Calculated properties

We ran r2SCAN meta-GGA on ruthenium monosilicide (Pm3̄m) (stretched along [211], otherwise unconstrained) (remark: past the first instability in r2SCAN) and found that its shortest Ru-Si distance (among the unstrained crystal's neighbours, at the highest stress) is 2.44 Å, its longest Ru-Si distance (among the unstrained crystal's neighbours, at the highest stress) is 3.05 Å, its shortest Ru-Ru distance (among the unstrained crystal's neighbours, at the highest stress) is 2.99 Å, its longest Ru-Ru distance (among the unstrained crystal's neighbours, at the highest stress) is 3.14 Å, its shortest Si-Si distance (among the unstrained crystal's neighbours, at the highest stress) is 2.99 Å and its longest Si-Si distance (among the unstrained crystal's neighbours, at the highest stress) is 3.14 Å.
When Ru_Co substitutional defect at the Σ5 (310)/[001] symmetric tilt GB in fluorite CoSi₂ (number of solute atoms per unit GB area = 1.12 nm⁻²) is calculated with r2SCAN meta-GGA (remark: a lower structure may exist), the shortest Ru-Si distance is 2.39 Å, the Bader charge of the Ru solute is -0.93 e and the expansion normal to the boundary, relative to the clean one is 0.04 Å.